Relaxed structures from a DFT study of a free-standing (110) film of 6 cation layers cut from tetragonal (P42/nmc) HfO2; indexed on a 3.6 × 3.6 × 5.2 Å cell, with 1 × (O replaced by NH) on each face per 26 Å² cell

They can include metastable forms, forms that only their symmetry keeps from distorting, and reference structures, such as a clean host or a free molecule. Many lattices were held, and may come from another functional. Learned potentials proposed many of the starting structures, and made any amorphous part.

A film (2 H, 12 Hf, 2 N and 22 O atoms), relaxed in r2SCAN+rVV10:
38
Lattice="5.0421 0 0 0 5.1571 0 0 0 31.3" pbc="T T F"
H 3.763 4.545 6.996
N 3.778 4.453 8.011
O 1.21 1.735 8.284
Hf 5.013 3.137 9.042
Hf 2.473 0.498 9.223
O 3.718 1.924 9.884
O 1.364 4.128 10.159
O 3.884 4.387 10.671
O 1.464 1.421 10.976
Hf 2.757 2.919 11.591
Hf 0.25 0.113 11.91
O 3.982 1.584 12.52
O 1.305 3.74 12.856
O 3.813 4.012 13.255
O 1.23 1.075 13.601
Hf 4.887 2.483 14.226
Hf 2.397 4.883 14.54
O 3.989 0.91 15.176
O 1.151 3.498 15.498
O 3.66 3.568 15.852
O 1.549 0.805 16.235
Hf 4.892 4.94 16.846
Hf 2.375 2.457 17.112
O 4.083 1.413 17.753
O 1.128 3.846 18.087
O 3.647 3.844 18.481
O 1.543 1.409 18.814
Hf 4.907 2.471 19.461
Hf 2.369 4.932 19.711
O 3.966 0.921 20.378
O 1.141 3.583 20.658
O 3.661 3.596 21.165
O 1.406 0.888 21.389
Hf 4.954 4.918 22.12
Hf 2.442 2.358 22.224
O 3.766 1.079 23.052
N 1.133 3.59 23.286
H 1.075 3.583 24.304

A film (2 H, 12 Hf, 2 N and 22 O atoms), relaxed in r2SCAN+rVV10:
38
Lattice="5.0421 0 0 0 5.1571 0 0 0 31.1" pbc="T T F"
H 1.207 3.84 7.007
N 1.217 3.916 8.024
O 3.691 1.476 8.359
Hf 2.405 0.088 9.096
Hf 4.983 2.702 9.262
O 3.896 4.267 9.957
O 1.265 1.375 10.196
O 1.291 3.979 10.616
O 3.947 1.81 11.087
Hf 5.006 0.055 11.608
Hf 2.341 2.729 11.907
O 3.276 4.578 12.481
O 1.052 1.308 12.914
O 0.826 3.893 13.136
O 3.226 2.24 13.71
Hf 2.378 0.147 14.177
Hf 0.037 2.517 14.492
O 4.24 0.4 14.956
O 1.612 3.941 15.578
O 1.379 1.359 15.711
O 4.2 3.205 16.202
Hf 0.106 5.101 16.748
Hf 2.446 2.606 17.075
O 3.465 0.751 17.581
O 1.078 3.838 18.09
O 1.122 1.284 18.376
O 3.492 3.395 18.757
Hf 2.491 5.156 19.347
Hf 0.09 2.593 19.668
O 4.032 0.902 20.288
O 1.411 3.897 20.577
O 1.374 1.344 21.101
O 4.035 3.542 21.344
Hf 0.094 5.11 22.024
Hf 2.49 2.645 22.202
N 3.766 1.16 23.083
O 1.306 3.916 23.144
H 3.712 1.008 24.093

A film (2 H, 12 Hf, 2 N and 22 O atoms), relaxed in r2SCAN+rVV10:
38
Lattice="5.0421 0 0 0 5.1571 0 0 0 31.5" pbc="T T F"
H 2.649 4.049 6.995
N 2.754 4.002 8.007
O 0.446 1.491 8.411
Hf 4.02 2.737 9.054
Hf 1.626 0.14 9.284
O 0.159 4.069 9.841
O 3.174 1.252 10.216
O 2.807 3.787 10.665
O 0.837 0.973 11.175
Hf 4.263 4.94 11.606
Hf 2.04 2.361 11.984
O 0.439 3.552 12.413
O 3.6 1.278 12.939
O 3.138 3.914 13.27
O 1.274 1.638 13.85
Hf 4.669 2.804 14.23
Hf 2.474 0.22 14.637
O 0.831 4.219 15.016
O 4.022 1.322 15.601
O 3.544 3.841 15.899
O 1.693 0.943 16.485
Hf 0.05 4.942 16.863
Hf 2.897 2.358 17.27
O 1.25 3.525 17.65
O 4.428 1.248 18.231
O 3.966 3.885 18.561
O 2.085 1.611 19.088
Hf 0.484 2.801 19.516
Hf 3.303 0.223 19.894
O 1.687 4.189 20.325
O 4.758 1.375 20.835
O 4.392 3.91 21.284
O 2.365 1.094 21.66
Hf 0.898 5.023 22.217
Hf 3.546 2.426 22.446
O 2.078 3.671 23.089
N 4.812 1.16 23.493
H 4.917 1.114 24.505
